Simulation summary

1. Zn2CdHgSe4 [No. 111]: GGA-PBEsol volume per atom 25.1 Å³/atom